Calculated properties

crystal	space group	system	method	remark	specific surface energy [J/m2]
Y3ScIn4	P4/mmm, #123	(110) surface, 12.9 Å thick	r2SCAN	-	0.95
Mg2InBi	Pmmn, #59	(100) surface, 10.5 Å thick	LDA	doubtful: it includes the strain energy of another functional's geometry	0.48
Pt2Sn	I4/mmm, #139	(100) surface, 5.9 Å thick	r²SCAN+SOC	doubtful: it includes the strain energy of another functional's geometry	1.47
Ca3N2 (tricalcium dinitride)	P-3m1, #164	(11-20) surface, 11.5 Å thick	HSE06	-	1.10
FeRh2Pt	I-4m2	(100) surface, 3.8 Å film	vdW-DF2	doubtful: it includes the strain energy of another functional's geometry	1.62
FeCo5Pd2	P3m1, #156	(11-20) surface, 6.4 Å thick	EAM (force field)	-	1.95
YBiV2O8	I-4m2, #119	(100) surface, 7.2 Å thick	SOGGA	doubtful: it includes the strain energy of another functional's geometry	0.44
TaV4Ga3	Immm	(010) surface, 10.3 Å film	HISS	doubtful: it includes the strain energy of another functional's geometry	2.85
Rb2VF2Cl4	C2/m, #12	(110) surface, 5.6 Å thick	r2SCAN	-	0.09
RuPdO4	Cmmm, #65	(010) surface, 9.5 Å thick	mBEEF	doubtful: it includes the strain energy of another functional's geometry	1.05
Sr2SnO2S2	C2/m	(010) surface, 5.7 Å film	r²SCAN+D3(BJ)	-	1.05
Th2Pd2In	P4/mbm, #127	(100) surface, 7.8 Å thick	BEEF-vdW	doubtful: it includes the strain energy of another functional's geometry	1.45
RbFeS2	C2/c	(001) surface, 9.5 Å film	PBEsol	-	0.55
Pt3AuZn4	P4/mmm, #123	(110) surface, 4.0 Å thick	PBEsol	-	1.65
Pd2AuTe6	P-31m, #162	(10-10) surface, 12.3 Å thick	r2SCAN	-	0.64
Zr2NbBi	P4/mmm	(110) surface, 7.8 Å film	r²SCAN+SOC	doubtful: it includes the strain energy of another functional's geometry	1.31
AlSb	P42/mnm	(100) surface, 15.0 Å film	PBEsol+D3(BJ)	doubtful: it includes the strain energy of another functional's geometry	0.58
LiInSe2 (LISe)	R-3m, #166	(10-10) surface, 5.6 Å thick	LDA	doubtful: it includes the strain energy of another functional's geometry	0.69
IrIn5	I4/mcm, #140	(100) surface, 3.5 Å thick	optB88-vdW	doubtful: it includes the strain energy of another functional's geometry	0.76
YNiP2	I-4m2, #119	(100) surface, 7.5 Å thick	MACE-MPA-0 (machine-learned potential)	-	1.53
InNbO4	C2/m	(001) surface, 13.3 Å film	r2SCAN	-	0.99
RbLi2AcBi2	P-3m1, #164	(11-20) surface, 7.3 Å thick	r2SCAN	-	0.58
Nb5Se4	I4/m, #87	(101) surface, 6.4 Å thick	r2SCAN	-	1.25
La2NBi	P4/nmm	(100) surface, 4.8 Å film	BLYP	doubtful: it includes the strain energy of another functional's geometry	0.53
Ag2Al2SSe3	C2	(100) surface, 5.4 Å film	SCAN	doubtful: it includes the strain energy of another functional's geometry	0.83
Gd2B3C2	Cmmm	(010) surface, 13.6 Å film	HSE06	doubtful: it includes the strain energy of another functional's geometry	3.22
NiCu8Ga6	R-3, #148	(0001) surface, 9.9 Å thick	HSEsol	doubtful: it includes the strain energy of another functional's geometry	1.25
KLiZnTe2	C2/m, #12	(100) surface, 18.0 Å thick	SevenNet-l3i5+D3(BJ) (machine-learned potential)	-	0.43
V5W2Cr	I4/mmm, #139	(100) surface, 8.5 Å thick	r2SCAN	-	2.94
RbKNaSb	P-3m1, #164	(10-10) surface, 14.6 Å thick	MACE-MPA-0 (machine-learned potential)	-	0.39
NdIrSi3	I4mm, #107	(100) surface, 6.3 Å thick	MACE-MPA-0 (machine-learned potential)	-	1.25
BaAgSi	P63/mmc	(11-20) surface, 6.6 Å film	MS0	doubtful: it includes the strain energy of another functional's geometry	0.74